Simulation summary

zircon (ZrSiO4), Al_{Si}–H_{i} pair, charge 0, C1 symmetry, local vibrational mode: the 2nd highest of 4, a bend or wag of H across its bond to O by PBEsol at r2SCAN's lattice (remark: may lie within the host's longitudinal optical band) → ω_harm 1128 cm-1
subsurface interstitial B under the Al/Ru-terminated RuAl(110) surface, 1.3 B atoms/nm², most stable site up to 2.15 Å deep by BEEF-vdW on rescaled rev-vdW-DF2 geometries (remark: the same calculation in rev-vdW-DF2 missed its lab check on pure metals) → energy of absorption per B atom from BH3 gas with release of 3/2 H2 gas (negative if exothermic) -0.52 eV, energy with respect to surface-adsorbed B 0.51 eV
amorphous InGaZnO4 quenched at 3 K/ps, In atom (bonded to 5 O at 2.09 to 2.20 Å), defect-free, quenched sample 6 by r2SCAN with semicore states (remark: such values missed their lab check, which had only other elements; a learned potential made the glass) → ¹¹⁵In nuclear quadrupole coupling constant (C_Q) 334 MHz
rutile germanium dioxide (P42/mnm), Tc_{Ge} center, charge -1, spin 1, about D2h symmetry, nucleus: Tc with 6 O at 2.00 to 2.01 Å, part of the defect and with the most spin by DD-PBE0 on HSE06 geometries → net spin within the atom's Voronoi cell 1.625 electrons
(110) face of hydroxylated rutile SnO2 (terminal OH: 4.7 nm⁻², bridging OH: 4.7 nm⁻²) with 0.8 OH nm⁻² replaced by Br, reaction OH(surface) + 1/2 Br2(g) → Br(surface) + 1/2 O2(g) + 1/2 H2(g), 1.29 nm² cell by rev-vdW-DF2//r2SCAN+rVV10 (remark: not checked against measurements; sensitive to the slab's thickness) → integral reaction energy at this coverage, averaged from zero coverage 1.52 eV
the reaction HCHO* → HCO* + H* on Ir(111) precovered with 3.1 acac per nm², 1.61 nm² cell, acac: acetylacetonate by harmonic transition-state theory on RPBE//rev-vdW-DF2 (remark: the layer rearranges into a higher form than its reference, and a lower one may exist; the layer has a lower arrangement that the search missed; the search may have missed a lower arrangement of the layer; the saddle is mainly another motion than the bond's breaking; the reactant is unbound in this method, so this means little) → log10(k_1/s⁻¹), forward step, T = 200 °C 12.1, log10(k_1/s⁻¹), forward step, T = 300 °C 12.2, log10(k_1/s⁻¹), forward step, T = 400 °C 12.3
hydroxylated monoclinic HfO2(-111), with 2.3 terminal OH and 2.3 bridging OH per nm², surface O atom (bonded to Hf, and to Zr of the adsorbate; 0.3 Å above the adsorbate-free surface's top heavy atom) beside the adsorbed product of the step O-H* + O-Zr(C5H5)(NMe2)2* → (O)2Zr(C5H5)(NMe2)* + HNMe2 (earlier: ZrCp(NMe2)3 binds at O-H and loses NMe2 as HNMe2), coverage 0.76 per nm² by r2SCAN+rVV10 (remark: the product may have lower forms) → O–Hf bond length 2.01 Å, O–Zr(ads) bond length 1.93 Å
hydroxylated α-Al2O3(1-102), with 4.1 terminal OH and 4.1 bridging OH per nm², N atom (bonded to 2 H and C, and to Al of the surface; donating 2 H bonds to O) of intact adsorbed aniline, coverage 0.82 per nm² by PBEsol ΔSCF on r2SCAN+rVV10 geometries (remark: not checked against measurements) → ΔE_B(N 1s) relative to N bound to 2 H and C in aniline vapor -0.81 eV
reaction Rh(EtCp)(cod)* → Rh(cyclo[C(CHCH3)CHCHCHCH])(cod)* + H* on Rh(211) precovered with 7.9 O per nm², 1.78 nm² cell, cod: 1,5-cyclooctadiene by RPBE//rev-vdW-DF2 (remark: the barrier may be too high, as the path starts above the reactants' lowest state; the surface itself rearranges; the layer rearranges into a higher form than its reference, and a lower one may exist; it binds differently on the clean surface) → change in transition-state energy from the clean surface, with both energies relative to the gas 0.79 eV
alpha-silicon nitride (P31c), Al_{i} center by hybrid DFT (HSE06) (remark: a lower state may be missing; a charge may not be stable; an unsure finite-size correction; the carriers may be the host's own; the host's gap may be too narrow; this method missed its lab check) → ε(5−/3−) − E_v 5.88 eV, E_c − ε(5−/3−) 0.26 eV
gaseous GaMe2(iPr-amd)⁻, doublet, anion of: (N,N'-diisopropylacetamidinato)dimethylgallium by ωB97X-D3(BJ) (remark: the ion is at best metastable) → zero-point energy correction 8.500 eV
amorphous phase of In-Ga-Zn-O with 1:1:2 cation stoichiometry, In atom (neighbours O at 2.05, 2.09, 2.13, 2.16 and 2.18 Å; nearest metal Zn at 2.94 Å; 4.96 Å from the defect) at an O vacancy with one H 3.4 Å away (charge 0; as H on metal; the missing O was bonded to 2 Ga and 1 Zn; the metals nearest to the vacant site are Ga at 1.3 Å, Ga at 2.0 Å, Zn at 2.6 Å, Zn at 3.1 Å and Zn at 3.4 Å) by HSE06 on r2SCAN geometries (remark: not checked against measurements; a learned potential made the glass; this method's Ga and In couplings were 30 to 70% too small in two measured radicals; the isotropic part lacks core polarization; this form is never the stable one in HSE06) → Fermi contact term for ¹¹⁵In 75.7 MHz, weakest principal hyperfine coupling to the indium-115 nucleus 72.9 MHz, middle eigenvalue of the In-115 hyperfine matrix (ordered by magnitude) 73.8 MHz, ¹¹⁵In hyperfine interaction along the principal axis of strongest coupling 80.4 MHz
Al vacancy in the interfacial region of pseudomorphic Al0.25Ga0.75N on GaN(0001), 1.6 Å into the Al0.25Ga0.75N from interface 1, the Ga face, (0001), of GaN against Al0.25Ga0.75N, at a site bonded to 4 N by hybrid DFT (HSE06) (remark: one site in one model; this method missed its lab check) → Fermi contact coupling of 14N at the atom carrying the most spin, charge state 0 12.7 MHz
amorphous In-Zn-O with In:Zn = 1:2, O atom (neighbours Zn at 1.92 Å (which has 4 O), Zn at 1.94 Å (3 O), Zn at 2.05 Å (4 O), In at 2.14 Å (6 O); 2.52 Å from the defect) at an O vacancy (charge 0; the missing O was bonded to 2 In and 2 Zn; nearest metals Zn at 1.7 Å, In at 1.8 Å, In at 2.1 Å, Zn at 2.9 Å and Zn at 3.5 Å), 1 eV broadening, energy scale calibrated to ZnO's measured peak by LAK with a full core hole on r2SCAN geometries (remark: not checked against measurements; a learned potential made the glass; it may ionize in a larger cell) → O K-edge absorption cross section at the 1st of 4 peaks 0.90 Mb, oxygen K-edge photoabsorption cross section at peak 2 of 4 0.94 Mb, O K-edge NEXAFS cross section at the 3rd of 4 maxima 0.82 Mb, O K-edge NEXAFS peak height (absolute cross section, 4th of 4 peaks) 0.45 Mb
amorphous In-Ga-O with In:Ga = 1:5, O atom (bonded to 3 Ga; 3.76 Å from the defect) at interstitial H (charge +1; as a hydroxyl; nearest metals Ga at 2.5 Å, Ga at 2.6 Å, In at 2.7 Å, Ga at 3.2 Å and Ga at 3.4 Å) by DFT (r2SCAN) (remark: not checked against measurements; a learned potential made the glass; includes a lasting rearrangement of the glass; without the cell's charged background, about 0.2 eV higher per unit of positive charge; with the core hole its sign may differ) → initial-state ΔBE(O 1s) vs. the O mean in the defect-free film 0.57 eV, initial-state O 1s core-level binding energy shift relative to the same atom in the defect-free structure -0.02 eV
cobalt (Co) (Fm-3m), He_{i} center, ferromagnetic, most stable site, He next to 4 Co by RPBE → net Bader charge of helium -0.12 e, He Bader volume 3.7 Å3, local magnetic moment on He 0.02 Bohr magnetons, change in total magnetic moment relative to the perfect crystal -0.5 Bohr magnetons
Ru2Al3 (I4/mmm), W on Ru's site by DFT (r2SCAN) → net Bader charge of tungsten -1.37 e, local magnetic moment on W 0.45 Bohr magnetons, relaxation volume 5.9 Å3, closest W-Ru contact 2.45 Å, closest W-Al contact 2.68 Å
V_N–Cl complex near the SiO2/polar GaN interface, 1.3 Å into the GaN from interface 1, the Ga face, (0001), of GaN against SiO2 by hybrid DFT (HSE06) (remark: one site in one model; this method missed its lab check) → thermodynamic charge transition level ε(+2/+1) referenced to the GaN valence band maximum 2.27 eV, thermodynamic charge transition level ε(+1/0) referenced to the GaN valence band maximum 2.50 eV
amorphous Ga-Zn-O with Ga:Zn = 5:1, Ga atom (bonded to 4 O; 3.79 Å from the defect) at interstitial H (charge +1; as a hydroxyl; nearest metals Ga at 2.4 Å, Ga at 2.5 Å, Ga at 2.9 Å, Ga at 3.1 Å and Zn at 3.3 Å) by LAK on r2SCAN geometries (remark: such values missed their lab check; a learned potential made the glass) → ⁷¹Ga quadrupole coupling C_Q (eQV_zz/h) 31.7 MHz
(CH3)3CNH2* → CH3C(CH2)(CH3)NH2* + H* on Mo(110) precovered with 10.7 NH/nm², 1.12 nm² cell by harmonic transition-state theory on RPBE//rev-vdW-DF2 (remark: may be too fast, as any rise to the separated fragments isn't counted; the reactant is unbound in this method, so this means little) → log10(k_1/s⁻¹), forward step, T = 200 °C -4.8, log10(k_1/s⁻¹), forward step, T = 300 °C -1.9, log10(k_1/s⁻¹), forward step, T = 400 °C 0.1
monoclinic-phase HfO2(010) capacitor with Mo(110) electrodes and 5.6 excess O atoms per nm², O atom (bonded to 1 Mo at 1.93 Å and 1 Hf at 1.98 Å with an angle of 111°; 2.4 Å from the defect's centre; 2.0 Å into the monoclinic HfO2(010) from the electrode's outer plane) at interstitial H (4.1 Å into the monoclinic HfO2(010) from the electrode's outer plane) in a stack by r2SCAN ΔSCF (remark: atoms' shifts narrowly missed their lab check; one small model of the interface; includes a wider rearrangement of the stack; atoms move off their sites; the shift's zero is unsure by a few tenths of an eV) → O 1s binding energy shift referenced to the average in defect-free monoclinic HfO2(010) at 3–5.5 Å from the metal -1.53 eV
bilayer of MoSSe (Se-Mo-S from the bottom) over MoSSe (S-Mo-Se from the bottom) along the sliding path from AbA BcB to AbA CaC, under a vertical pressure of 8 GPa, sites lettered from the bottom, anions in capitals by DFT-LDA (remark: the same calculation in r2SCAN+rVV10 missed its lab check) → Frenkel–Kontorova width of a shear-type domain wall 1.86 nm
Zn-site W with added H close to the a-HfO2/a-InGaZn4O7 interface, 2.7 Å into the amorphous InGaZn4O7 from interface 1 by HISS (remark: one site in one model; a metastable level in HSE06; the glass itself may hold the carrier; includes a wider rearrangement of the stack; an unsure charge correction; its depth differs with its charge; not checked against measurements) → (+4/+3) charge transition level above the VBM of amorphous InGaZn4O7 3.20 eV
Al(N(CH3)2)2Cl adsorbed on Al/Cu-terminated θ-CuAl2(101) by detailed balance with unit sticking on optB88-vdW//rev-vdW-DF2 (remark: the same calculation in rev-vdW-DF2 missed its lab check on binding energies) → log₁₀ of the desorption rate coefficient in s⁻¹ at 200 °C -6.6, log₁₀ of the desorption rate coefficient in s⁻¹ at 300 °C -2.1, log₁₀ of the desorption rate coefficient in s⁻¹ at 400 °C 1.1
tungsten disilicide (WSi2) (I4/mmm), (111) surface plane, C11b structure, 16.3 Å slab, relaxed in the 1×1 cell, cut between atomic planes 0.37 Å apart, with Si outermost on both sides, for the Si atom 1.30 Å below the outermost atom by DFT (r2SCAN) → outward displacement from the ideal bulk position -0.01 Å, displacement parallel to the surface from the ideal bulk site 0.00 Å, q_Bader -0.09 e, minimum Si-Si distance 2.516 Å
amorphous In-Ga-O with In:Ga = 1:2, In atom (bonded to 5 O at 2.06 to 2.60 Å), defect-free, quenched sample 4 by LAK on r2SCAN geometries (remark: such values missed their lab check, which had only other elements; a learned potential made the glass) → ¹¹⁵In nuclear quadrupole coupling constant (C_Q) -186 MHz
N vacancy plus O close to the interface between Al2SiO5 and the (0001) face of GaN, 1.5 Å into the GaN from interface 1, the Ga face, (0001), of GaN against Al2SiO5 by hybrid DFT (HSE06) (remark: one site in one model; the defect moves or rebonds away from this site; includes a wider rearrangement of the stack; not checked against measurements) → energy released on binding a free O atom when E_F lies at the top of the GaN valence band 2.49 eV, E_b vs. free O atom (E_F = E_v + E_g/2 in GaN, > 0 if bound) 5.70 eV
a free-standing (11-20) film of 12 cation layers cut from hexagonal (P-3m1) La2O3, indexed on a 3.9 × 3.9 × 6.1 Å cell, bare by r2SCAN+rVV10 (remark: not checked against measurements) → average cation Bader charge in cation layer 1 from the surface (averaged over both surfaces) 2.03 e, average cation Bader charge in cation layer 2 from the surface (averaged over both surfaces) 2.08 e, average cation Bader charge in cation layer 3 from the surface (averaged over both surfaces) 2.08 e, average cation Bader charge in cation layer 4 from the surface (averaged over both surfaces) 2.08 e, average cation Bader charge in cation layer 5 from the surface (averaged over both surfaces) 2.08 e, average cation Bader charge in cation layer 6 from the surface (averaged over both surfaces) 2.08 e
first transition state in the aqueous cleavage of the Si-N bond of SiCl(OH)2-NHSiH3 (a cluster model of nitride with leftover Cl) by water (helped by NH3), 3 further explicit waters, etchant at 1 mol/L, associative path; at this point: Si-O forms and 2 H transfers by B3LYP-D4/C-PCM → Si–N distance to the leaving group 1.718 Å, imaginary frequency magnitude 369 cm-1, Si-O distance (forming bond) 1.929 Å, forming bond–leaving group bond angle 88 degrees
bare InP(110), band of the symmetric N-C stretch of CH3 bonded to N (one mode per cell) at the reacting site after the step SiMe3(NMe2) → SiMe3* + NMe2*, 1.5 nm² cell by r2SCAN+rVV10 (remark: the product may have lower forms) → mean bond distance of the stretching bonds 1.445 Å, longitudinal interatomic force constant (Cartesian IFC) of the bond 20.9 eV/Å²
the reaction HCHO* → CH2* + O* on Ru(0001) precovered with 1.9 chd per nm², 1.59 nm² cell, chd: 1,3-cyclohexadiene by r2SCAN+rVV10//rev-vdW-DF2 (remark: not checked against measurements) → reaction energy with each species adsorbed separately -1.29 eV
surface reaction SiCl3CH3* → CH3* + SiCl3* on C54 TiSi2(131) (Si/Ti termination, a < b < c setting) by rev-vdW-DF2 (remark: this method missed its lab check; the path may rise further; only an estimate, as no saddle converged; further bonds break past the saddle) → activation barrier relative to the adsorbed reactant 0.60 eV, transition-state energy relative to the gas-phase reactant -0.35 eV